When the reaction Hf-N + NH3 → Hf-NH2 + H-N of one molecule with one Hf-N bond in non-crystalline Hf2Si2O5N2 (at one 2.01 Å bond picked for a low transition state and for a low product, with the attacked Hf bonded to 4 O and 2 N, and the leaving N to 2 Si and 1 Hf at angles of 121° and 138° to the bond, at the transition state) is calculated with r²SCAN+rVV10 (remark: a learned potential made the glass; other bonds change too; the attacked bond doesn't fully break; a higher saddle may lie on the way), the d(Hf–N) between the attacked and leaving atoms is 2.16 Å, the r(Hf_attacked–N_molecule) is 2.75 Å, the N(molecule)–H(transferred) distance is 1.65 Å and the leaving N–transferred H separation is 1.12 Å.